DFT results

- H loss from adsorbed H₂O₂ to give OOH* and H* on Mo(110) after preadsorption of 2.3 C5H5 per nm², 1.75 nm² surface supercell: optB88-vdW//rev-vdW-DF2 (remark: the same calculation in rev-vdW-DF2 missed its lab check on clean surfaces' barriers; only an estimate, as no saddle converged; a reactant or product has no intact minimum) transition-state energy referenced to the vapor-phase reactant -1.55 eV
- Mn-segregated Ru(0001)/TaN(0001) coincidence interface, with TaN in the WC prototype and N-terminated, minimum-energy site, areal solute density 1/1.01 nm⁻², commensurate 16:13 surface cells, θ = 13.9°, ε(TaN) = 2.2%, 2.2%: r2SCAN (remark: an idealized interface, with no sites tried inside the TaN) shortest Mn-N distance from the solute 2.07 Å, shortest Mn-Ru distance from the solute 2.68 Å, net atomic charge of the Mn solute (Bader) 1.00 e, Hirshfeld magnetic moment of the manganese solute 3.68 μ_B, Voronoi volume of the Mn solute 12.7 Å^3
- beta-Ga₂O₃, gallium-site vanadium, Ga site in a shell of 4 O, mean radius 1.84 Å, charge states +2 and +1 with net moments of 0 μB and 1 μB respectively, the +1 state being metastable: DD-r²SCAN offset ΔQ of the potential energy curve minima for charge states +2 and +1 2.05 amu^½ Å, peak atomic displacement for the +2/+1 charge-state pair 0.16 Å
- gas-phase protolysis Pt(CH3)(cod)Cl + HCl → Pt(cod)Cl2 + CH4, cod: 1,5-cyclooctadiene: ωB97X-D3(BJ) distance between the Pt and C atoms of the reacting bond in the first reactant 2.04 Å, Mayer bond order of the reacting Pt-C bond in the first reactant 0.92, q(Pt) (Hirshfeld, reactant 1) 0.39 e, bond distance d(H–Cl) (reactant 2, reacting bond) 1.28 Å, Mayer bond order (MBO) of the reactive H–Cl bond in the second reactant 0.99
- ZnTe (F4̄3m, #216), zinc-site cobalt, lowest-energy structure taken separately for each charge: r2SCAN (remark: not checked against measurements) Ω_rel for q = -1 with EF at the valence-band maximum -7.6 Å^3, relaxation volume ΔV_rel of the -1 charge state, Fermi energy at the conduction band edge -23.8 Å^3, strain derivative of the defect formation energy, dE_f/dε, for biaxial tension in the (001) plane, q = -1, EF at the VBM 22 meV/%, minimum ∂E_form/∂ε over orientations, uniaxial tension along [110] with lateral relaxation, charge state -1, Fermi level at Ev 5 meV/%, upper limit over orientations of the formation energy vs. tensile strain slope, uniaxial stress along [110], charge -1, Fermi energy at the valence band edge 17 meV/%
- loss of one H atom from adsorbed RhH(CO)₄ to the Rh(111) surface, leaving Rh(CO)₄* and H*, at a hydrogen precoverage of 9.9 atoms per nm², 1.01 nm² surface supercell: harmonic transition-state theory on RPBE//rev-vdW-DF2 (remark: an adsorbed state may be short-lived; it may split as it lands; may be too fast, as any rise to the separated fragments isn't counted) decadic logarithm of the forward rate coefficient in s⁻¹ at 200 °C 13.0, decadic logarithm of the forward rate coefficient in s⁻¹ at 300 °C 13.1, decadic logarithm of the forward rate coefficient in s⁻¹ at 400 °C 13.1
- BN (F4̄3m, #216), manganese interstitial defect: HSE06 (remark: a lower state may be missing; less sure for a partly filled d or f shell; the host's gap may be too narrow; this method missed its lab check) (+/2+) defect level above the top of the valence band 0.88 eV, (+/2+) defect level below the bottom of the conduction band 4.91 eV
- amorphous Ga-Zn oxide (Ga:Zn = 2:1), Ga atom (bonded to 4 O; 2.96 Å from the defect) at interstitial H (charge -1; as H on metal; nearest metals Zn at 1.6 Å, Zn at 1.7 Å, Zn at 2.8 Å, Ga at 3.0 Å and Zn at 3.1 Å): LAK on r²SCAN geometries (remark: such values missed their lab check; a learned potential made the glass; usually not the lowest form at this charge) ⁷¹Ga quadrupolar coupling constant C_Q 13.0 MHz
- missing O atom near the interface of amorphous La₂O₃ with amorphous HfO₂, 2.3 Å into the amorphous La2O3 from interface 1, total charge +1, reaction: H in the O vacancy → the vacancy + H on a nearby anion: r2SCAN (remark: one path at one site in one model; not checked against measurements) barrier for the forward reaction 2.07 eV, reverse activation energy 0.11 eV, energy difference between final and initial states, E_f − Ei 1.96 eV
- aqueous cleavage of the Si-O bond of Si(OH)3-OH by HF2⁻ with NH4⁺, 3 extra explicit H2O, [preassociated etchant] = 1 M, associative mechanism: ωB97M-V/C-PCM//B3LYP-D4 (remark: this method missed its lab check) ΔG(INT1, adduct) at 25 °C relative to separated reactants 29.7 kJ/mol
- ferroelectric o-phase (Pca21) ZrO₂ (111) layer between two grounded Ru (0001) contacts, 6 cation planes thick, hcp Ru strained to fit the film, abrupt single-domain model, polarization counted from cubic fluorite, with 1/2 O removed and 1/2 F added for each outermost cation at its top interface, polarized away from the top interface, planes counted from the interface that the polarization points away from: r²SCAN+rVV10 (remark: not checked against measurements) DOS at the Fermi level in cation layer 1 0.099 per eV per cation, DOS at the Fermi level in cation layer 2 0.0053 per eV per cation, DOS at the Fermi level in cation layer 3 0.00032 per eV per cation, DOS at the Fermi level in cation layer 4 0.00034 per eV per cation, DOS at the Fermi level in cation layer 5 0.0059 per eV per cation, DOS at the Fermi level in cation layer 6 0.12 per eV per cation
- surface reaction HCOOH(ads) → HCO(ads) + OH(ads) on CO-covered Ir(111) (3.9 CO per nm²), 1.03 nm² surface supercell: optB88-vdW//rev-vdW-DF2 (remark: not checked against measurements) energy change of the surface reaction, each species adsorbed on its own 0.33 eV
- •Ge≡Si3 dangling-bond center close to the SiO₂/relaxed Si₀.₇₅Ge₀.₂₅(001) interface, 0.5 Å into the Si0.75Ge0.25 from interface 2, total charge 0, reaction: Ge• + HF → Ge-F + H: r²SCAN + harmonic transition-state theory (remark: one path at one site in one model; the released atom ends up bonded, not free; only H's modes are counted, with one too many at the saddle; no tunnelling; not checked against measurements) ratio of forward rate constants for H and D, kf(H)/kf(D), at 125 °C 2.8, ratio of forward rate constants for H and D, kf(H)/kf(D), at 400 °C 1.7
- clean (110) surface of GaP, etch step CCl4(g) → CCl3 (near the surface, with no covalent bond to it) + Cl (on 1 Ga) (CCl4 breaking its C-Cl bond), surface unit cell of 1.25 nm²: HSE06-D3(BJ)//r²SCAN+rVV10 (remark: not checked against measurements) pre-reaction adsorption energy, negative for a bound state -0.57 eV, reaction energy from the separated reactants to the product -0.25 eV
- interstitial oxygen near the interface between amorphous HfO₂ and the underlying amorphous InGaZnO₄, a-InGaZnO₄, 6.9 Å from interface 2, neighbours 1 In + 1 O + 1 Zn at q = 0, 1 Ga + 3 Zn at q = -2: TASK (remark: one site in one model; the glass itself may hold the carrier; includes a wider rearrangement of the stack; the defect moves or rebonds away from this site; not converged with the cell's size; its depth differs with its charge; the same calculation in HSE06 missed its lab check) (0/-2) charge transition level above the VBM of amorphous InGaZnO₄ 0.73 eV
- Ga₇AlAs₈ (F4̄3m, #216), gallium-site hafnium, ordered alloy, 24g site, 4 As neighbours at a mean 2.46 Å: HSE06 shortest Hf–As bond length, q = +1 2.59 Å, off-center distance of the Hf dopant, charge state +1 0.09 Å
- one substitutional Pt in the first layer of Ni(111) in its ferromagnetic state: BEEF-vdW on rescaled rev-vdW-DF2 geometries (remark: the same calculation in rev-vdW-DF2 missed its lab check on pure metals) reaction energy for substituting Pt for Ni, consuming solid Pt and forming ferromagnetic solid Ni -0.52 eV, segregation energy E_seg with respect to the same type of site at a depth of 4.0 Å (negative if this site is favoured) -0.40 eV
- CH₃NH* → CH₃* + NH* on the Si-terminated HfSi(210) surface (b < c < a): harmonic transition-state theory on RPBE//rev-vdW-DF2 decadic logarithm of the forward rate coefficient in s⁻¹ at 200 °C -1.3, decadic logarithm of the forward rate coefficient in s⁻¹ at 300 °C 1.3, decadic logarithm of the forward rate coefficient in s⁻¹ at 400 °C 3.2, base-10 logarithm of the per-site reverse rate constant in s⁻¹ at 300 °C and unit coverages -3.5
- bare m-ZrO₂(1̄11) surface, surface Zr atom (bonded to 6 O, and to I of the adsorbate; 1.4 Å below the adsorbate-free surface's top heavy atom; one of 4 alike) beside intact adsorbed HfI4, surface coverage 0.75 nm⁻²: r²SCAN on r²SCAN+rVV10 geometries Bader charge on Zr in the ground state 2.59 e, Bader atomic charge q(Zr) in the core-hole final state, hole charge counted 2.59 e, range of initial-state Zr 3d5/2 core-level shifts among like atoms (max − min) 0.28 eV
- zinc-blende GaAs (F-43m), Si on As's site next to a vacancy of As, net spin 1 μB at charge +1 and 0 μB at charge 0: DD-r²SCAN (remark: one charge is never the lowest (negative U); one vibration describes it poorly; from an extrapolated curve; such values missed their lab check) HR factor, q = +1, starting at the q = 0 geometry 73
- gaseous Y(NEtMe)2(OH), name: bis(ethylmethylamido)(hydroxo)yttrium: PBE0-D3(BJ)//ωB97X-D3(BJ) (remark: not checked against measurements) ionisation energy (vertical) 6.94 eV, first adiabatic ionization energy (cation relaxes to a rearranged structure) 6.53 eV, EA (vertical) 0.22 eV, AEA 0.45 eV, vertical detachment energy (VDE) of the anion 0.73 eV
- Co (P6₃/mmc, #194), biaxial tension, εxx = εyy, σzz = 0, z ⊥ (101̄0): PBEsol small-strain biaxial modulus 451 GPa
- GeH4 adsorbed on bare wurtzite ZnO(10-10), coverage 0.75 per nm², intact: RPBE-D3//r²SCAN+rVV10 (remark: not checked against measurements; at best metastable, as a reacted form is lower in r2SCAN+rVV10) energy of adsorption, negative when adsorption is favorable -0.53 eV
- the gas-phase addition CrO2Cl2 + BCl3 → CrO(BCl2O)Cl3: transition-state theory with Eckart tunneling on PBE0-D3(BJ)//ωB97X-D3(BJ) (remark: not checked against measurements; part of the path wasn't followed, so the barrier may be higher; may be far slower at low pressure) log10 of the bimolecular rate constant in cm³/(molecule·s) at 100 °C (high-pressure limit) -22.7, log10 of the bimolecular rate constant in cm³/(molecule·s) at 200 °C (high-pressure limit) -21.1, log10 of the bimolecular rate constant in cm³/(molecule·s) at 300 °C (high-pressure limit) -20.1, log10 of the bimolecular rate constant in cm³/(molecule·s) at 400 °C (high-pressure limit) -19.3